DFT results

freestanding (100)-oriented HfO$_{2}$ thin film 6 cation layers thick, cut from the ferroelectric orthorhombic Pca2_1 phase, polar axis c, 1×2 cell, bare, doped with 2 La for Hf and 1 O vacancy per 51 Å² cell, dopants in the outermost cation layer | one-shot HSE06 on r²SCAN+rVV10 orbitals and geometries (remark: not checked against measurements; the doped film is only metastable) | La doping energy ΔE with uptake of La$_{2}$O$_{3}$ (hexagonal) and release of HfO$_{2}$ (monoclinic) -0.519 eV per La
B-substituted wurtzite Al$_{0.75}$Sc$_{0.25}$N (8.33% cation-site substitution), stress-free, one quasi-random Al32Sc12B4N48 cell, single domain | HSE06 (remark: the same calculation in r2SCAN+rVV10 missed its lab check) | d33 14.6 pm/V | d31 -5.4 pm/V | d15 -2.5 pm/V | substrate-clamped piezoelectric response d33,f along c 9.18 pm/V